Simulation summary

Formula & Symmetry & System & Theory & Minimum Br–Br separation [angstrom] \\
\hline
In$_{3}$Ga$_{21}$Te$_{10}$Br$_{2}$S$_{12}$ & No. 143 & close pair & rVV10 & 4.063 \\
Nb$_{24}$Te$_{7}$Br & No. 47 & middle pair & DFT-r2SCAN & 5.258 \\
Be$_{6}$Cd$_{2}$Zn$_{4}$Te$_{11}$Br & No. 8 & middle pair & DFT-r2SCAN & 5.828 \\
Cs$_{4}$Tl$_{2}$Rh$_{2}$BrCl$_{11}$ & No. 6 & middle pair & DFT-HSE06 & 4.255 \\
Pb$_{4}$O$_{7}$Br & No. 12 & far pair & DFT-r2SCAN & 4.459 \\